Simulation summary

r²SCAN predicts that an O atom (bonded to 3 Ga and 1 Zn; to 2 Ga and 1 Zn without the defect; 3.14 Å from the defect) at an O vacancy holding one H (charge -1; as H on metal; the missing O was bonded to 1 In, 2 Ga and 1 Zn; nearest metals Zn at 1.6 Å, Ga at 2.0 Å, Ga at 2.1 Å, In at 2.5 Å and Ga at 2.9 Å) in amorphous In-Ga-Zn oxide (In:Ga:Zn = 2:3:1) (remark: such values missed their lab check; a learned potential made the glass; it may ionize in a larger cell; metals trap two of the electrons, and in HSE06 such forms are almost never as stable as charge +1) has a quadrupole coupling C_Q of ¹⁷O of -2.54 MHz and a field-gradient asymmetry η of 0.86.

LAK on r2SCAN geometries predicts that a Ga atom (bonded to 4 O; 2.97 Å from the defect) at interstitial H (charge +1; as a hydroxyl; nearest metals Ga at 2.4 Å, Ga at 2.4 Å, Ga at 2.8 Å, Zn at 2.9 Å and Ga at 3.0 Å) in amorphous InGaZnO_x (In/Ga/Zn molar ratio 1/4/1) (remark: such values missed their lab check; a learned potential made the glass) has a quadrupole coupling C_Q of ⁷¹Ga of 11.9 MHz.

HSEsol gives the Cd–B complex (CdGa–BGa) in GaN (lowest formation energy configuration for each q) (remark: not checked against measurements) a transition level above valence band (0/-1) of 0.59 eV, a pressure coefficient of the transition level's height above the valence band (0/-1) of -2 meV/GPa and a pressure coefficient of the transition level's depth below the conduction band (0/-1) of 39 meV/GPa.

r2SCAN+rVV10 predicts that Cl<sub>2</sub> on Ge(100)-(2×1) where every dimer carries one OH on one atom and one H on the other, the OH always on the same side of the row (coverage 0.78 per nm², reacted: split into Cl (on Ge) and Cl (unbound), 1 Cl-Cl bond opened) (remark: not checked against measurements; other products may be lower) has a reactive adsorption energy from the gas (negative if exothermic) of -3.22 eV.

HSE06 on r2SCAN geometries predicts that a Ga atom (bonded to 4 O; 3.52 Å from the defect) at interstitial H (charge +1; as a hydroxyl; nearest metals In at 2.5 Å, In at 2.7 Å, In at 2.9 Å, In at 3.0 Å and In at 3.1 Å) in amorphous In-Ga oxide (In:Ga = 3:1) (remark: such values missed their lab check; a learned potential made the glass) has a quadrupole coupling C_Q of ⁷¹Ga of -25.4 MHz.

r2SCAN ΔSCF predicts that an In atom (neighbours O at 2.06, 2.07, 2.16, 2.23 and 2.31 Å; nearest metal Zn at 3.20 Å; 3.67 Å from the defect) at an O vacancy (charge +2; the missing O was bonded to 2 In and 2 Zn; nearest metals Zn at 2.1 Å, Zn at 2.2 Å, In at 2.3 Å, In at 2.8 Å and In at 3.3 Å) in amorphous In-Zn oxide (In:Zn = 1:1) (remark: not checked against measurements; a learned potential made the glass; without the cell's charged background, about 0.2 eV higher per unit of positive charge) has a core-level In 3d binding-energy shift (relative to its element's mean in the defect-free film) of 0.58 eV.

r2SCAN ΔSCF on HSE06 geometries predicts that an N atom (bonded to 4 Ga at 1.91 to 1.97 Å; 2.4 Å from the defect's centre; 0.9 Å into the Al0.25Ga0.75N from the interface at the Ga face (0001) of GaN) at interstitial H (charge -1; 2.3 Å into the Al0.25Ga0.75N from the interface at the Ga face (0001) of GaN) in a stack of pseudomorphic Al<sub>0.25</sub>Ga<sub>0.75</sub>N/GaN(0001) (remark: atoms' shifts narrowly missed their lab check; one small model of the interface; the alloy is an ordered stand-in; includes this model's interface dipole) has a core-level N 1s binding-energy shift (relative to the mean line inside the GaN without the defect) of -0.71 eV.

HSE06 predicts that the vacancy–Si complex (VN–SiAl) in AlN (charge -1, spin 1/2, about Cs symmetry, nucleus: Al with 3 N at 1.93 to 1.95 Å, 2.71 Å from the atom with the most spin, mean of 2 alike) (remark: the sign means little, as η is near 1) has a quadrupole coupling eQVzz/h of ²⁷Al of 6.00 MHz and a field-gradient asymmetry η of 0.96.